When C16H24N2NiO10S2 [P-1] is calculated with r²SCAN+rVV10, the mean Bader basin volume (N) is 9.4 Å³, the mean Bader basin volume (H) is 4.4 Å³, the mean Bader basin volume (Ni) is 8.9 Å³, the mean Bader basin volume (C) is 9.3 Å³, the mean Bader basin volume (O) is 15.8 Å³ and the mean Bader basin volume (S) is 23.9 Å³. When RhS2O6F2 [P-1] is calculated with r²SCAN+rVV10, the mean Bader basin volume (Rh) is 14.5 Å³, the mean Bader basin volume (S) is 3.7 Å³, the mean Bader basin volume (O) is 14.7 Å³ and the mean Bader basin volume (F) is 14.7 Å³. When Rb3CeAc2Se6 [C2/m] is calculated with r²SCAN+rVV10, the mean Bader basin volume (Rb) is 29.5 Å³, the mean Bader basin volume (Ce) is 21.9 Å³, the mean Bader basin volume (Ac) is 26.2 Å³ and the mean Bader basin volume (Se) is 42.7 Å³. We ran r²SCAN on NbWMo2 [P4/mmm] and found that its mean Bader basin volume (Nb) is 14.6 Å³, its mean Bader basin volume (W) is 17.0 Å³ and its mean Bader basin volume (Mo) is 16.6 Å³. When Ba4In3Ge [Pmm2] is calculated with r²SCAN, the mean Bader basin volume (Ba) is 34.0 Å³, the mean Bader basin volume (In) is 46.0 Å³ and the mean Bader basin volume (Ge) is 42.9 Å³. We ran r²SCAN on Sr2Mg6IrPt [Fm-3m] and found that its mean Bader basin volume (Sr) is 24.4 Å³, its mean Bader basin volume (Mg) is 11.4 Å³, its mean Bader basin volume (Ir) is 74.4 Å³ and its mean Bader basin volume (Pt) is 70.2 Å³. We ran r²SCAN+rVV10 on AcHAt2 [R3m] and found that its mean Bader basin volume (Ac) is 25.2 Å³, its mean Bader basin volume (H) is 10.5 Å³ and its mean Bader basin volume (At) is 50.5 Å³. When BaAg2SnTe3Se [P1] is calculated with r²SCAN+rVV10, the mean Bader basin volume (Ag) is 23.4 Å³, the mean Bader basin volume (Ba) is 29.0 Å³, the mean Bader basin volume (Sn) is 22.7 Å³, the mean Bader basin volume (Te) is 41.1 Å³ and the mean Bader basin volume (Se) is 33.7 Å³. When Cs2CaNiCl6 [R-3m] is calculated with r²SCAN+U+rVV10, the mean Bader basin volume (Cs) is 36.8 Å³, the mean Bader basin volume (Ca) is 12.5 Å³, the mean Bader basin volume (Ni) is 10.2 Å³ and the mean Bader basin volume (Cl) is 30.4 Å³. We ran r²SCAN+rVV10 on YCuSnTe3 [Cmcm] and found that its mean Bader basin volume (Y) is 16.0 Å³, its mean Bader basin volume (Cu) is 15.9 Å³, its mean Bader basin volume (Sn) is 25.3 Å³ and its mean Bader basin volume (Te) is 37.2 Å³. When CsIn5Br6 [C2/m] is calculated with r²SCAN+rVV10, the mean Bader basin volume (Cs) is 39.3 Å³, the mean Bader basin volume (In) is 31.6 Å³ and the mean Bader basin volume (Br) is 39.1 Å³. When Pd5Au2Sn [I4/mmm] is calculated with r²SCAN, the mean Bader basin volume (Pd) is 15.7 Å³, the mean Bader basin volume (Au) is 17.6 Å³ and the mean Bader basin volume (Sn) is 15.2 Å³. When NbVWMo [F-43m] is calculated with r²SCAN, the mean Bader basin volume (Nb) is 15.0 Å³, the mean Bader basin volume (V) is 11.3 Å³, the mean Bader basin volume (W) is 19.0 Å³ and the mean Bader basin volume (Mo) is 17.3 Å³. We ran r²SCAN on CsNa2Be6(BO3)5 [C2] and found that its mean Bader basin volume (Cs) is 38.5 Å³, its mean Bader basin volume (Na) is 8.9 Å³, its mean Bader basin volume (Be) is 1.3 Å³, its mean Bader basin volume (B) is 1.7 Å³ and its mean Bader basin volume (O) is 16.3 Å³. We ran r²SCAN+rVV10 on Ba6AsP2N [P21/c] and found that its mean Bader basin volume (Ba) is 31.3 Å³, its mean Bader basin volume (As) is 44.3 Å³, its mean Bader basin volume (P) is 45.6 Å³ and its mean Bader basin volume (N) is 21.5 Å³. We ran r²SCAN on Ni3Ir [Pm-3m] and found that its mean Bader basin volume (Ni) is 10.1 Å³ and its mean Bader basin volume (Ir) is 16.2 Å³. We ran r²SCAN on PrMnGe [P4/nmm] and found that its mean Bader basin volume (Pr) is 24.3 Å³, its mean Bader basin volume (Mn) is 14.9 Å³ and its mean Bader basin volume (Ge) is 27.1 Å³. We ran r²SCAN on CoRh2 [P-3m1] and found that its mean Bader basin volume (Co) is 10.7 Å³ and its mean Bader basin volume (Rh) is 14.2 Å³. We ran r²SCAN on Pd4AgP [C2/c] and found that its mean Bader basin volume (Pd) is 16.7 Å³, its mean Bader basin volume (Ag) is 16.9 Å³ and its mean Bader basin volume (P) is 11.6 Å³. We ran r²SCAN on NiRhAs [P4/nmm] and found that its mean Bader basin volume (Ni) is 10.1 Å³, its mean Bader basin volume (Rh) is 15.3 Å³ and its mean Bader basin volume (As) is 13.8 Å³. When Ni5Zn2Si [I4/mmm] is calculated with r²SCAN, the mean Bader basin volume (Ni) is 11.0 Å³, the mean Bader basin volume (Zn) is 11.1 Å³ and the mean Bader basin volume (Si) is 10.9 Å³. We ran r²SCAN+rVV10 on C15H10F3N5O2 [P-1] and found that its mean Bader basin volume (C) is 9.5 Å³, its mean Bader basin volume (H) is 5.6 Å³, its mean Bader basin volume (O) is 16.2 Å³, its mean Bader basin volume (N) is 12.7 Å³ and its mean Bader basin volume (F) is 14.9 Å³. We ran r²SCAN on Zr4CoZn [P4/mcc] and found that its mean Bader basin volume (Zr) is 19.0 Å³, its mean Bader basin volume (Co) is 19.0 Å³ and its mean Bader basin volume (Zn) is 20.6 Å³. We ran r²SCAN on ZnAuF5 [P-1] and found that its mean Bader basin volume (Zn) is 8.5 Å³, its mean Bader basin volume (Au) is 18.6 Å³ and its mean Bader basin volume (F) is 14.0 Å³. When Fe2Pd5Zn [Pbam] is calculated with r²SCAN, the mean Bader basin volume (Fe) is 10.8 Å³, the mean Bader basin volume (Pd) is 16.1 Å³ and the mean Bader basin volume (Zn) is 10.9 Å³. When Nb3VS8 [R-3m] is calculated with r²SCAN+rVV10, the mean Bader basin volume (Nb) is 11.9 Å³, the mean Bader basin volume (V) is 9.3 Å³ and the mean Bader basin volume (S) is 24.0 Å³. We ran r²SCAN on Sr2Ru7O18 [P-1] and found that its mean Bader basin volume (Sr) is 17.0 Å³, its mean Bader basin volume (Ru) is 10.2 Å³ and its mean Bader basin volume (O) is 11.7 Å³. When Ca8Rh2Ga [Cm] is calculated with r²SCAN, the mean Bader basin volume (Ca) is 18.9 Å³, the mean Bader basin volume (Rh) is 57.0 Å³ and the mean Bader basin volume (Ga) is 61.9 Å³. We ran r²SCAN on Ti4Al3 [P6/mmm] and found that its mean Bader basin volume (Ti) is 14.2 Å³ and its mean Bader basin volume (Al) is 18.7 Å³. When Ca2Ni5Zn5 [Pmmm] is calculated with r²SCAN, the mean Bader basin volume (Ca) is 13.2 Å³, the mean Bader basin volume (Ni) is 15.8 Å³ and the mean Bader basin volume (Zn) is 14.7 Å³. We ran r²SCAN on Co12Zn2P7 [P-6] and found that its mean Bader basin volume (Co) is 10.0 Å³, its mean Bader basin volume (Zn) is 11.3 Å³ and its mean Bader basin volume (P) is 12.9 Å³. We ran r²SCAN on AlOF (aluminium oxyfluoride) [P21/c] and found that its mean Bader basin volume (Al) is 3.4 Å³, its mean Bader basin volume (O) is 15.3 Å³ and its mean Bader basin volume (F) is 13.1 Å³.